{"formula": "CdHg2S3", "sg": "Cmc21", "xc": "GGA-PBE", "enthalpy of mixing ΔH_mix from the P63mc end members CdS and HgS [meV atom⁻¹]": 3.428}
{"formula": "Cd2HgS3", "sg": "Cmc21", "xc": "GGA-PBEsol", "enthalpy of mixing ΔH_mix from the P63mc end members CdS and HgS [meV atom⁻¹]": 2.999}